Computed values

gaseous C2F6, name: hexafluoroethane by ωB97M-V//ωB97X-D3(BJ) -> first adiabatic ionization energy 12.35 eV
Si32C16O48H32 model of organosilicate glass (SiCOH) in which one bridge in four is CH2, reaction Si-C + HF → Si-F + H-C of one molecule with one Si-C bond, at one 1.85 Å bond picked as typical, with the attacked Si bonded to 2 O and 2 C, and the leaving C to 2 H and 2 Si at angles of 105°, 109° and 118° to the bond by rev-vdW-DF2 on r²SCAN+rVV10 geometries (remark: barely checked against measurements; the glass is a bond-switching model; probably about 0.2 eV too low, to judge by coupled cluster on molecules) -> transition-state energy relative to the gas-phase molecule and pristine glass 1.54 eV, ΔE‡ relative to the molecule's lowest minimum beside the bond 2.03 eV